First-principles data

Calculations on rutile TiO2 with 1 Sn for Ti in 8 formula units ((001) film at 0% biaxial strain, space group C2/m, the ideal rutile cell's axes a ≤ b, single domain at 0 K and fixed strain) with PBEsol (remark: the same calculation in r2SCAN+rVV10 missed its lab check; undoped rutile TiO2 comes out much too soft) yield a large-signal out-of-plane permittivity over ±1 MV/cm of 215, an out-of-plane induced polarization at 1 MV/cm of 18.92 μC/cm² and a volumetric energy storage density (ESD) at 1 MV/cm applied across the film thickness of 8.20 J/cm³.